First-principles data

Task: estimate the PBEsol result for hcp Ru (213̄1) twin boundary, P segregant (0.93 nm² per solute atom) (remark: the same calculation in r2SCAN missed its lab check).
Answer: segregation energy from a substitutional site in bulk Ru (negative if bound) (most stable site) -2.02 eV

Q: What does r2SCAN+rVV10//rev-vdW-DF2 give for the reaction (Cp)* → cyclo[CCHCHCHCH]* + H* on Ni/Si-terminated NiSi(010) (axes b < a < c) (remark: the same calculation in rev-vdW-DF2 missed its lab check; a much lower path may exist)?
A: The activation barrier from the adsorbed reactant is 1.74 eV.

Task: estimate the rev-vdW-DF2 result for subsurface interstitial H under the Si-terminated tetragonal MoSi2(112) surface (1.2 H atoms/nm², most stable site 2.15 to 4.3 Å deep) (remark: this method missed its lab check on pure metals).
Answer: absorption energy (H taken from gaseous ½ H2, negative if exothermic) 0.90 eV and energy relative to H on the surface 1.44 eV

Task: estimate the ωB97M-V//r2SCAN+rVV10 result for SiCl4 adsorbed on InP(100)-(2×2), ending in P dimers with one H each (coverage 0.72 per nm², reacted: split into SiCl3 (on P) and Cl (on In), 1 Si-Cl bond opened) (remark: not checked against measurements; other products may be lower).
Answer: reactive adsorption energy from the gas (negative if exothermic) -0.79 eV

Q: What does r2SCAN+rVV10//rev-vdW-DF2 give for the reaction H2* + Cl* → HCl* + H* on Ru/Si-terminated CsCl-type RuSi(110) (remark: not checked against measurements)?
A: The reaction energy (each species adsorbed separately) is 0.67 eV.

Task: estimate the transition-state theory on ωB97M-V//r2SCAN+rVV10 result for the reaction O-H* + Ru(tmm)(CO)3 → O-Ru(CO)3(tmm·H)* (Ru(tmm)(CO)3 = tricarbonyl(trimethylenemethane)ruthenium) at a full inhibitor layer of pivalic acid (bound by tBuCOOH + OH* → C5H9O2* + H2O; 2.8 per nm²), less one molecule per cell, on a-SiO₂ with a surface OH coverage of 4.1 per nm² (1.45 nm² supercell, gas pressure 10 Pa) (remark: not checked against measurements; an unconfirmed saddle; one patch of a glass that a learned potential made; the slab has a lower form; with estimated vibrations).
Answer: Arrhenius activation energy of the reaction from the adsorbed state (250 °C) 1.50 eV, log10 of the rate constant of the reaction from the adsorbed state in s⁻¹ (250 °C) -1.6, log10 of the reverse rate constant in s⁻¹ (250 °C) -0.1 and log10 of the forward rate per site in s⁻¹, ignoring the reverse reaction (250 °C) -8.8

Task: estimate the PBEsol result for the Σ43 (761)[-111] symmetric tilt grain boundary in diamond-cubic Si (remark: not checked against measurements; may depend on the cell's size).
Answer: grain boundary energy 0.509 J/m²

Q: What does ωB97M-V//ωB97X-D3(BJ) give for the gas-phase dissociation SiCl2(NEtMe)⁻ → SiCl2 + NEtMe⁻ (remark: not checked against measurements)?
A: The dissociation energy at 0 K is 3.92 eV.

Q: What does r²SCAN give for interstitial hydrogen complexed with oxygen-site fluorine in hafnon (hafnium silicate) (charge 0, C1 symmetry, local vibrational mode: the 2nd highest of 4, a bend or wag of H across its bond to Si)?
A: The harmonic wavenumber is 1391 cm-1 and the harmonic wavenumber (96-site cell, one k-point) is 1391 cm-1.

Task: estimate the transition-state theory on RPBE with r2SCAN+rVV10's prefactor result for a single W adatom on Ta(110) with In in a quarter of its top layer (remark: not checked against measurements; the added element's arrangement is assumed; the prefactor is assumed, and may be tenfold off).
Answer: rate per path of exchange with a surface atom (25 °C) 0.0073 s⁻¹, rate per path of exchange with a surface atom (100 °C) 6.1 s⁻¹, rate per path of exchange with a surface atom (250 °C) 13000 s⁻¹ and rate per path of exchange with a surface atom (400 °C) 930000 s⁻¹

Task: estimate the CCSD(T)//ωB97X-D3(BJ) result for the gas-phase reaction e + GeF₃(OH) → OH⁺ + GeF₃ + 2e (remark: not checked against measurements).
Answer: thermochemical threshold energy at 0 K 17.49 eV

Task: estimate the RPBE on rescaled rev-vdW-DF2 geometries result for S penetration into Ir(111) (1.7 × 10¹⁴ S atoms/cm², from the preferred adsorption site to the preferred site up to 2.15 Å below the surface) (remark: not checked against measurements).
Answer: overall barrier (without zero-point energy) 4.12 eV

Q: What does PBEsol give for wurtzite AlN with Ga on 16.7% of the cation sites (stress-free, one quasi-random Al40Ga8N48 cell) (remark: the same calculation in HSE06 missed its lab check)?
A: The theoretical band gap (counting any defect levels) is 3.67 eV.

Q: What does RPBE on r2SCAN+rVV10 geometries give for a shorted capacitor of wurtzite Al0.67Sc0.33N (0001) between Pt(111) electrodes (8 cation planes thick, ordered alloy with zigzag chains of the rarer cation, fcc Pt strained to fit the film, abrupt single-domain model, with Al in place of all the outermost cations at its top interface, polarized away from the top interface) (remark: not checked against measurements)?
A: The out-of-plane electric field in the film (negative if it opposes the polarization) is 1.2 MV/cm.

Task: estimate the r2SCAN+rVV10 result for an antipolar Pbca HfO₂ (210) slab in vacuum (5 cation layers) (bare slab, Miller indices for a 10.0 × 5.2 × 5.0 Å cell) (remark: not checked against measurements).
Answer: mean bond length of O bound to 2 cations (at the face with the lower vacuum level) 1.99 Å, mean Bader charge of O bound to 2 cations (at the face with the lower vacuum level) -1.25 e, mean bond length of O bound to 3 cations (at the face with the lower vacuum level) 2.10 Å and mean Bader charge of O bound to 3 cations (at the face with the lower vacuum level) -1.31 e

Q: What does r²SCAN give for Ru on Zr's site in amorphous Zr41Si11N48 (mean over sites) (remark: not checked against measurements; a learned potential made the glass; some hops don't start from their lowest state; some hops end in hardly any well; sites were chosen for an easy hop of the host's atom)?
A: The barrier to hop into a neighbouring Zr vacancy is 1.55 eV.